Calculated properties

Calculations on CH₃N(C)CH₃_ads on copper (111) with rev-vdW-DF2 yield a shortest C–Cu bond length between adsorbate and surface of 1.92 Å and a longest C-N bond length in the adsorbate of 1.46 Å.